At the transition-state theory on rev-vdW-DF2//r2SCAN+rVV10 level, trihydrido(trimethylamine)aluminium adsorbed on a full inhibitor layer of butanethiol (bound by BuSH → C4H9S* + ½ H2; 5.7 per nm²) on bare Ru(0001) (1.57 nm² cell, gas at 10 Pa) (remark: not checked against measurements; with estimated vibrations) shows a common logarithm of the fraction of sites occupied by the intact molecule at equilibrium at 250 °C, disregarding reactions of -10.3.
According to transition-state theory on optB88-vdW//r2SCAN+rVV10, the reaction Hf(NMe2)4 → Hf(NMe2)3* + NMe2* (Hf(NMe2)4 = tetrakis(dimethylamido)hafnium) at a full inhibitor layer of pentanenitrile (bound by BuCN → C5H8N* + ½ H2; 2.7 per nm²) on clean (110) facet of W (1.48 nm² supercell, gas pressure 10 Pa) (remark: not checked against measurements; the product can fall back, so it assumes a further step that takes 1 s; with estimated vibrations) has a log10 of the net rate per site in s⁻¹ at 150 °C, for this reaction in the absence of competing ones of -22.6, a log10 of the net rate per site in s⁻¹ at 250 °C, for this reaction in the absence of competing ones of -22.1 and a log10 of the net rate per site in s⁻¹ at 350 °C, for this reaction in the absence of competing ones of -21.7.
According to transition-state theory on rev-vdW-DF2//r2SCAN+rVV10, the reaction O-H* + MoO2Cl2 → O-MoO2Cl* + HCl at a full inhibitor layer of 3-hexyne (bound by hexyne + H* → C6H11*; 2.5 per nm²), less one molecule per cell, on amorphous HfO2 with 6.7 OH per 100 Å² of surface (1.19 nm² supercell, gas pressure 10 Pa) (remark: not checked against measurements; from a constrained structure, not a true saddle; one patch of a glass that a learned potential made; with estimated vibrations) has a log10 of the net rate per site in s⁻¹ at 250 °C, for this reaction in the absence of competing ones of 4.2, a log10 of the net rate per site in s⁻¹ at 400 °C, for this reaction in the absence of competing ones of 4.1 and a log10 of the net rate per site in s⁻¹ at 550 °C, for this reaction in the absence of competing ones of 3.7.
According to transition-state theory on r2SCAN+rVV10, the reaction MoF6 → MoF5* + F* (opening one of the surface's Si-N bonds) on β-Si3N4(0001) (surface groups per nm²: 6.0 Si-H, 6.0 NH) (1.50 nm² supercell, gas pressure 10 Pa) (remark: this method missed its lab check on sticking probabilities; includes a rearrangement of the surface; the adsorbed molecule has a nearly broken bond; the path was followed in a higher electronic state; with estimated vibrations) has a log10(A / s⁻¹) for the reaction from the adsorbed state at 250 °C of 11.4 and a log10 k_fwd (k_fwd in s⁻¹, adsorbed reactant) at 250 °C of -19.6.
At the rev-vdW-DF2//r2SCAN+rVV10 level, the reaction MoOCl4 → MoCl4* + O* on clean c-TaN(100), distorted (surface cell area 1.54 nm²) (remark: not checked against measurements; a structure isn't fully relaxed; its electronic state is in doubt; the ideal slab's distortion is peculiar to this cell) shows an adsorbed-product state energy with respect to the isolated reactants (with annealing of the surface) of -6.48 eV.
At the r2SCAN+rVV10 level, bis(cyclopentadienyl)ruthenium adsorbed on dried a-SiO2 with strained, exposed Si sites and 1.4 free OH/nm² (surface cell area 1.45 nm²) (remark: one patch of a glass that a learned potential made; the slab has a lower form) shows a minimum Ru(molecule)–H(surface) distance of 2.56 Å and a net Bader charge of the adsorbed molecule of 0.08 e.
According to r2SCAN+rVV10, the reaction Ru(cymene)(C6H7)* + H2 → Ru(C6H7)(H2)* + cymene (with the co-reactant's H-H bond parted) on Cu2O(100) with 5.6 bridging OH per nm² (a model of copper's native oxide), carrying the product of Ru(cymene)(chd) → C16H21Ru* + H* (by C-H scission, and then H2O leaves to the gas, taking the surface's OH with it) (surface cell area 1.43 nm²) (remark: not checked against measurements; a lower path may exist; crowded by its periodic images; from a constrained structure, not a true saddle; the precursor's own reaction is doubtful) has an activation barrier from the adsorbed state of 1.56 eV.
At the r2SCAN+rVV10 level, the reaction RuO4 → RuO3(Cl)* + O* (insertion of its Ru=O into the surface's bond to Cl, with what it took from the surface in brackets, in which further bonds part too) on Cu(100), with half a layer of Cl in fourfold hollows (c(2×2)) (1.01 nm² cell) (remark: not checked against measurements; other bonds change too) shows a reaction energy to the adsorbed products, relative to the separated reactants of -0.90 eV.
According to transition-state theory on rev-vdW-DF2//r2SCAN+rVV10, the reaction Ru(EtCp)(dmpd) → RuC14H20* (in which its Ru-C bond parts; Ru(EtCp)(dmpd) = (2,4-dimethylpentadienyl)(ethylcyclopentadienyl)ruthenium) on amorphous MoO3 slab with a surface OH density of 4.1 per nm², modeling the native oxide on molybdenum (1.46 nm² supercell, gas pressure 10 Pa) (remark: this method missed its lab check on sticking probabilities; a spin crossing wasn't calculated; an approximate top, which may be no true saddle; an electron probably moves on adsorption; its electronic state is in doubt; one patch of a glass that a learned potential made; the adsorbed molecule is an ion; the path was followed in a higher electronic state; with estimated vibrations) has an Arrhenius activation energy Ea with the adsorbed state as initial state, T = 250 °C of 0.74 eV, a log10 k_fwd (k_fwd in s⁻¹, adsorbed reactant) at 250 °C of 5.2 and a log10 of the site-normalized forward reaction rate in s⁻¹ at 250 °C, treating the reaction as irreversible of 3.2.
At the rev-vdW-DF2//r2SCAN+rVV10 level, the reaction Ru(acac)2(CO)2 → C12H13O6Ru* + H* (by C-H scission, with the H going to the surface's N; Ru(acac)2(CO)2 = bis(acetylacetonato)dicarbonylruthenium) on clean (100) surface of TiN (surface cell area 1.78 nm²) (remark: not checked against measurements) shows an adsorbed-product state energy with respect to the isolated reactants (with annealing of the surface) of -2.18 eV.
At the transition-state theory on rev-vdW-DF2//r2SCAN+rVV10 level, the reaction MoO2Cl2 → MoOCl2* + O* on (110)-oriented Mo with a (2×1) superstructure of O in threefold hollows (one O per two surface Mo atoms) (1.12 nm² supercell, gas pressure 10 Pa) (remark: this method missed its lab check on sticking probabilities; a bond of the adsorbed molecule is much longer than in the gas; a higher saddle may lie on the way; with estimated vibrations) shows a log10 k_fwd (k_fwd in s⁻¹, adsorbed reactant) at 250 °C of 9.6.
At the rev-vdW-DF2//r2SCAN+rVV10 level, the reaction MoO2Cl2 → MoO2Cl* + Cl* at a full inhibitor layer of aniline (bound by aniline → C6H6N* + ½ H2; 4.3 per nm²) on clean (110) surface of NiAl (surface cell area 0.92 nm²) (remark: not checked against measurements; other bonds change too; the inhibitors move aside, over an unknown barrier) shows a reaction energy to the adsorbed products, relative to the separated reactants of 0.07 eV.
At the transition-state theory on r2SCAN+rVV10 level, H2 adsorbed on amorphous Ta2O5 with 4.7 OH per nm², carrying the product of O-H* + MoO2Br2 → O-MoO2Br* + HBr (1.27 nm² cell) (remark: not checked against measurements; one patch of a glass that a learned potential made; the precursor's own reaction is doubtful; the reference surface relaxed to a lower form; the slab has a lower form) shows an Arrhenius parameter Ea of molecular desorption at 250 °C of 0.01 eV, a lg(A/s⁻¹) for desorption of the undissociated molecule, T = 250 °C of 12.4, a log10 of the molecular desorption rate constant in s⁻¹ at 150 °C of 12.3, a log10 of the molecular desorption rate constant in s⁻¹ at 250 °C of 12.3, a log10 of the molecular desorption rate constant in s⁻¹ at 350 °C of 12.3 and a log10 of the molecular desorption rate constant in s⁻¹ at 450 °C of 12.3.
At the transition-state theory on ωB97M-V//r2SCAN+rVV10 level, the reaction O-H* + HfCl4 → O-HfCl3* + HCl on Si0.5Ge0.5(100), with OH on each dimer's Si and H on its Ge, on alternate sides of the row (1.22 nm² cell, gas at 10 Pa) (remark: not checked against measurements; one random arrangement of the alloy) shows an activation energy from the local Arrhenius slope for gaseous product desorption at 250 °C of 0.37 eV and a log10 k_des (k_des in s⁻¹) for the gaseous product at 250 °C of 12.1.
According to r2SCAN+rVV10, the reaction C2H5O* + H2O → EtOH + OH* at a full inhibitor layer of ethanol (bound by EtOH + OH* → C2H5O* + H2O; 3.4 per nm²) on a-WO3 surface (4.1 OH nm⁻²) representing the native oxide of tungsten (surface cell area 1.46 nm²) (remark: one patch of a glass that a learned potential made) has a H–O bond length of the newly formed bond in the product of 0.99 Å and an O–W bond length of the newly formed bond in the product of 1.87 Å.
At the optB88-vdW//r2SCAN+rVV10 level, the reaction C4H9S* → C4H9* + S* at a full inhibitor layer of butanethiol (bound by BuSH → C4H9S* + ½ H2; 7.0 per nm²) on clean (111) facet of Rh (surface cell area 0.99 nm²) (remark: r2SCAN+rVV10 missed its lab check on layers' densities and losses; its electronic state is in doubt; r2SCAN+rVV10's magnetism here may be an artefact; the products may lie far above their lowest places) shows a ΔEr (products adsorbed on the surface) of 1.30 eV.
According to transition-state theory on r2SCAN+rVV10, the reaction MoCl5 → MoCl4* + Cl* at a full inhibitor layer of bis(dimethylamino)dimethylsilane (bound by SiMe2(NMe2)2 → SiC4H12N* + C2H6N*; 1.3 per nm²), less one molecule per cell, on bare C54-TiSi2(001) (1.57 nm² cell, gas at 10 Pa) (remark: not checked against measurements; its electronic state is in doubt; the product can fall back, so it assumes a further step that takes 1 s; the slab has a lower form; with estimated vibrations) has a log10 of the net rate per site in s⁻¹ at 250 °C, for this reaction in the absence of competing ones of 2.8, a log10 of the net rate per site in s⁻¹ at 400 °C, for this reaction in the absence of competing ones of 2.6 and a log10 of the net rate per site in s⁻¹ at 550 °C, for this reaction in the absence of competing ones of 2.5.
According to transition-state theory on r2SCAN+rVV10, the reaction Hf(OtBu)4 → Hf(OtBu)3* + OtBu* (Hf(OtBu)4 = tetrakis(tert-butoxo)hafnium) on amorphous Al2O3 surface with 7.2 F atoms per nm² (2.22 nm² supercell, gas pressure 10 Pa) (remark: this method missed its lab check on sticking probabilities; a higher saddle may lie on the way; an unconfirmed saddle; includes a rearrangement of the surface; one patch of a glass that a learned potential made; the slab has a lower form; with estimated vibrations) has an Arrhenius activation energy Ea with the adsorbed state as initial state, T = 250 °C of 0.27 eV, a log10(A / s⁻¹) for the reaction from the adsorbed state at 250 °C of 14.7 and a log10 k_fwd (k_fwd in s⁻¹, adsorbed reactant) at 250 °C of 12.1.
According to transition-state theory on rev-vdW-DF2//r2SCAN+rVV10, the reaction O-H* + Hf(NMe2)4 → O-Hf(NMe2)3* + HNMe2 (Hf(NMe2)4 = tetrakis(dimethylamido)hafnium) at a full inhibitor layer of acetylacetone (enol) (bound by Hacac + OH* → C5H7O2* + H2O; 2.5 per nm²), less one molecule per cell, on model Ru native oxide: disordered RuO2 overlayer on Ru(0001), 3.8 OH per nm² (1.57 nm² supercell, gas pressure 10 Pa) (remark: not checked against measurements; an unconfirmed saddle; its electronic state is in doubt; one patch of a glass that a learned potential made; other bonds change too; with estimated vibrations) has an Arrhenius activation energy Ea with the adsorbed state as initial state, T = 250 °C of 0.23 eV, a log10 k_fwd (k_fwd in s⁻¹, adsorbed reactant) at 250 °C of 7.8, a common logarithm of the rate coefficient for the reverse process (per second) at 250 °C of 1.6 and a log10 of the reaction probability per surface collision at 250 °C of -0.2.
According to r2SCAN+rVV10, the reaction C4H9S* + H2 → BuSH + H* at a full inhibitor layer of butanethiol (bound by BuSH → C4H9S* + ½ H2; 5.4 per nm²) on clean (111) facet of Pt (surface cell area 1.67 nm²) (remark: this method missed its lab check on layers' densities and losses; the reference surface relaxed to a lower form) has a reaction energy to the adsorbed products, relative to the separated reactants of 0.49 eV, a reaction energy including product desorption, relative to the separated reactants of 1.12 eV and an E_des of the gaseous product of 0.63 eV.
At the optB88-vdW//r2SCAN+rVV10 level, the reaction O-H* + Mo(PhEt)2 → O-Mo(PhEt)(PhEt·H)* (Mo(PhEt)2 = bis(ethylbenzene)molybdenum) on 4H-SiC(0001) surface with one OH group bonded to each topmost Si (surface cell area 0.98 nm²) (remark: not checked against measurements; on the hexagonally stacked one of this polytype's two terraces; the path runs on past a lower product) shows a reaction energy to the adsorbed products, relative to the separated reactants of 0.94 eV.
At the HSE06-D3(BJ)//r2SCAN+rVV10 level, the reaction C3H9OSi* + H* → C3H10OSi at a full inhibitor layer of (dimethylamino)trimethylsilane (bound by SiMe3(NMe2) + H* → SiC3H9* + C2H7N; 2.8 per nm²) on hydroxylated w-ZnO(0001) with 5.6 bridging OH nm⁻² (surface cell area 1.44 nm²) (remark: r2SCAN+rVV10 missed its lab check on layers' densities and losses; the polar slab has an unscreened field; the saddle may be that of another motion) shows an Ea of 1.59 eV.
At the transition-state theory on ωB97M-V//r2SCAN+rVV10 level, the reaction O-H* + Ru(EtCp)(dmpd) → O-Ru(EtCp)* + Hdmpd (Ru(EtCp)(dmpd) = (2,4-dimethylpentadienyl)(ethylcyclopentadienyl)ruthenium) on hydroxylated monoclinic ZrO2 (-111) surface with a bridging OH density of 4.5 nm⁻² (1.33 nm² supercell, gas pressure 10 Pa) (remark: r2SCAN+rVV10 missed its lab check on sticking probabilities) shows a log10 of the net rate per site in s⁻¹ at 150 °C, for this reaction in the absence of competing ones of -6.4, a log10 of the net rate per site in s⁻¹ at 250 °C, for this reaction in the absence of competing ones of -5.2, a log10 of the net rate per site in s⁻¹ at 350 °C, for this reaction in the absence of competing ones of -4.3 and a log10 of the net rate per site in s⁻¹ at 450 °C, for this reaction in the absence of competing ones of -3.7.